Computed values

| Formula | Case | Theory | Remark | log10 of the high-pressure-limit rate constant (cm³ molecule⁻¹ s⁻¹) at 100 °C | log10 of the high-pressure-limit rate constant (cm³ molecule⁻¹ s⁻¹) at 200 °C | log10 of the high-pressure-limit rate constant (cm³ molecule⁻¹ s⁻¹) at 300 °C | log10 of the high-pressure-limit rate constant (cm³ molecule⁻¹ s⁻¹) at 400 °C |
|---|---|---|---|---|---|---|---|
| reaction of TaF₅ with HCOOH to form Ta(HCOO)F₄ and HF in the gas phase | - | transition-state theory with Eckart tunneling on CCSD(T)//ωB97X-D3(BJ) | the same calculation in ωB97M-V missed its lab check on rates; overstated, as the saddle lies below the reactants; its basis overbinds saddles with such heavy atoms, so the barrier is probably too low | -13.0 | -13.4 | -13.5 | -13.6 |
| gas-phase abstraction Cu(iPr-amd) + Cl → Cu(CH3CH(CH3)NC(CH3)NC(CH3)CH3) + HCl | iPr-amd: N,N'-diisopropylacetamidinate | transition-state theory with Eckart tunneling on r²SCAN-D4//ωB97X-D3(BJ) | not checked against measurements; in ωB97M-V at 300 °C it's limited by collisions, so only an upper bound; overstated, as the saddle lies below the reactants; the pair may be trapped as a complex | -9.4 | -9.3 | -9.3 | -9.3 |